Computed values

Crystal	Symmetry	Case	Functional	Remark	Result
Zn/Si co-substituted wurtzite AlN with cation-site fractions of 8.33% Zn and 8.33% Si	-	(0001) film, ε_xx = ε_yy = -2%, single SQS cell (Al₄₀Zn₄Si₄N₄₈), single ferroelectric domain	DFT-r2SCAN	not checked against measurements	elastic tensor component C11 433 GPa; elastic tensor component C12 167 GPa; elastic tensor component C13 109 GPa; elastic tensor component C33 434 GPa; elastic tensor component C44 109 GPa
HfSi2	Cmcm	off-center N on Si's site, the 4c Si site whose nearest neighbor is Si at 2.58 Å	PBEsol + defect scattering theory	not checked against measurements	direction-averaged residual resistivity per atomic percent in the dilute limit 55.6 μΩ cm per at.%
BH₂(CO)⁺ + H dissociation channel of the isolated, rearranged BH₃(CO)⁺ ion	-	-	ωB97M-V//ωB97X-D3(BJ)	not checked against measurements	energy change on dissociation at 0 K 1.34 eV
β-trisilicon tetranitride	-	Nᵢ defect, charge +2, spin 1/2, about Cs symmetry, nucleus: N with 3 Si at 1.67 to 1.74 Å, 2.57 Å from the atom with the most spin	DFT-HSE06	-	¹⁴N HFC principal value A_ii (lowest in magnitude) 6.36 MHz; ¹⁴N principal hyperfine coupling constant (middle by magnitude) 6.54 MHz; A(¹⁴N) principal value (largest in magnitude) 19.2 MHz; core-polarization contribution to the ¹⁴N isotropic hyperfine coupling constant -4.09 MHz